| compound | symmetry | system | functional | difference between the largest and the smallest expansion along the cell's axes, from 300 K to 1200 K, in dynamics under a universal potential [10⁻⁶/K] |
|---|---|---|---|---|
| nickel gallium germanide Ni$_{4}$Ga$_{3}$Ge$_{4}$ | R$\bar{3}$m | temperature: 1200 | PET-MAD | 2.4 |
| calcium yttrium thorium antimonide Ca$_{2}$YTh$_{3}$Sb$_{6}$ | C2/m | temperature: 1200 | PET-MAD | 4.9 |
| Ca3Ag2Ga9 | Immm | temperature: 1200 | PET-MAD | 12.4 |
| BeAl2SnAs4 | I-4 | temperature: 1200 | PET-MAD | 0.5 |